First-principles data

1. CuCN2 (space group R-3m): PBEsol+D3(BJ) density of states within about 0.2 eV of the Fermi level 0.501 states/eV per atom, mean Fermi velocity 3.808 10⁵ m/s
2. α-WB: optPBE-vdW density of states within about 0.2 eV of the Fermi level 0.307 states/eV per atom
3. Rh4NiPt5 (space group P3m1), on the lattice of Rh4NiCu5: hybrid DFT (HSE06) density of states within about 0.2 eV of the Fermi level 0.463 states/eV per atom, spin polarisation near the Fermi level -41.41 %, largest spin moment on one atom 1.461 μB
4. body-centered cubic W, -0.75% uniaxial deformation along [111]: rSCAN density of states within about 0.2 eV of the Fermi level 0.443 states/eV per atom, mean Fermi velocity 8.255 10⁵ m/s
5. In5NAs2Sb2 (space group No. 160): DFT (LDA) density of states within about 0.2 eV of the Fermi level 0.172 states/eV per atom
6. Y2Hg2In (space group No. 127): MS-B86bl density of states within about 0.2 eV of the Fermi level 0.592 states/eV per atom
7. ZrIr2Co (space group No. 123), (100)-plane biaxial strain: -3.6%, cell clamped out of plane: mBEEF density of states within about 0.2 eV of the Fermi level 0.673 states/eV per atom, mean Fermi velocity 4.774 10⁵ m/s, energy relative to the unstrained cell 80.78 meV/atom, mean in-plane stress, positive in tension -27.20 GPa
8. VTe3 (space group Cmcm), at 0.5 GPa: SG4 density of states within about 0.2 eV of the Fermi level 0.517 states/eV per atom
9. Ta2Au3 (space group I4/mmm), +2% uniaxial strain along [100], other dimensions held: DFT-PBEsol density of states within about 0.2 eV of the Fermi level 0.611 states/eV per atom, uniaxial stress, positive in tension 5.797 GPa
10. MoMnIr2 (space group P4/mmm): DFT-PBEsol density of states within about 0.2 eV of the Fermi level 0.575 states/eV per atom, mean Fermi velocity 5.144 10⁵ m/s, spin polarisation near the Fermi level -13.08 %, shear modulus (Hill average) 198.8 GPa, Young's modulus (Hill average) 492.9 GPa, elastic constant C11 488.1 GPa
11. Sc2FeCo3 (space group No. 166): PBEsol+SOC density of states within about 0.2 eV of the Fermi level 1.177 states/eV per atom, largest spin moment on one atom 1.843 μB, largest orbital moment on one atom, in size 0.041 μB
12. Sr4Au3Sb (space group No. 139), biaxially strained by +2% in the (001) plane: HSE12s+SOC density of states within about 0.2 eV of the Fermi level 0.434 states/eV per atom, energy relative to the unstrained cell 6.213 meV/atom, mean in-plane stress, positive in tension 1.540 GPa
13. 1T-TiSe2 (space group P-3m1), -0.75% uniaxial strain along [11-20]: DFT (LDA) density of states within about 0.2 eV of the Fermi level 0.326 states/eV per atom, mean Fermi velocity 4.206 10⁵ m/s, energy relative to the unstrained cell 0.432 meV/atom, uniaxial stress, positive in tension -0.857 GPa
14. Zr3SSe3Te2 (space group No. 156): r²SCAN-L density of states within about 0.2 eV of the Fermi level 0.194 states/eV per atom
15. Ti3Ni4 (space group No. 139): r²SCAN+rVV10 density of states within about 0.2 eV of the Fermi level 1.011 states/eV per atom
16. Ce2O2Cl5 (space group Cmmm): DFT-PBEsol density of states within about 0.2 eV of the Fermi level 0.715 states/eV per atom
17. Mn5NiCu4 (space group No. 156): DFT (r2SCAN) (remark: not the ground state) density of states within about 0.2 eV of the Fermi level 0.570 states/eV per atom, spin polarisation near the Fermi level -41.61 %, largest spin moment on one atom 3.850 μB
18. SrNiMnGe2 (space group I-4m2), on the lattice of SrPdMnGe2: SCAN density of states within about 0.2 eV of the Fermi level 0.416 states/eV per atom, spin polarisation near the Fermi level 35.87 %, largest spin moment on one atom 3.466 μB
19. TiVS4 (space group No. 164), constrained to the HfVS4 lattice: r²SCAN+D3(BJ)-ATM density of states within about 0.2 eV of the Fermi level 0.294 states/eV per atom, spin polarisation near the Fermi level 88.75 %, largest spin moment on one atom 1.189 μB, orbital moment of the most magnetic element -0.017 μB
20. Si7C (space group No. 6), P = 7.5 GPa: DFT-PBEsol density of states within about 0.2 eV of the Fermi level 0.122 states/eV per atom
21. YGe2 (space group I41/amd): WC density of states within about 0.2 eV of the Fermi level 0.344 states/eV per atom
22. NbIrNiAl (space group No. 131): DFT (LDA) density of states within about 0.2 eV of the Fermi level 0.676 states/eV per atom
23. Ag9Cu (space group No. 83), biaxially strained by +3% in the (100) plane: TPSS density of states within about 0.2 eV of the Fermi level 0.273 states/eV per atom
24. Ti4Mn3Pd (space group P4/mmm), +0.8% uniaxial strain along [110]: DFT-PBEsol density of states within about 0.2 eV of the Fermi level 0.686 states/eV per atom, spin polarisation near the Fermi level -23.77 %, largest spin moment on one atom 0.307 μB, energy relative to the unstrained cell 0.585 meV/atom, uniaxial stress, positive in tension 2.179 GPa